Benchmark for beta-In2Se3

Band gap: calculated: r2SCAN meta-GGA 0.50 eV; r2SCAN+rVV10 0.27 eV; optB88-vdW 0.00 eV; optB86b-vdW 0.00 eV; DFT-LDA 0.00 eV; HSE06 hybrid DFT 0.59 eV; PBE+D3(BJ) 0.00 eV; HSE06+D3(BJ) 0.62 eV; LDA+SOC 0.00 eV; TASK 0.77 eV; rev-vdW-DF2 0.00 eV; LDA (VWN) 0.00 eV; GGA-PBE 0.00 eV; r2SCAN+D3(BJ) 0.28 eV | measured: 1.31 eV (β); 1.42 eV (β, single crystal, extrapolated to 0 K, assuming intrinsic conduction, electrical conductivity)
Direct gap: calculated: HSE06+D3(BJ) 1.03 eV; TASK 1.19 eV; r2SCAN meta-GGA 0.70 eV; HSE06 hybrid DFT 1.00 eV; r2SCAN+rVV10 0.69 eV; GGA-PBE 0.54 eV; r2SCAN+D3(BJ) 0.70 eV | measured: 1.16 eV (smallest direct gap, β, in the basal plane, 300 K, E perpendicular to c, absorption)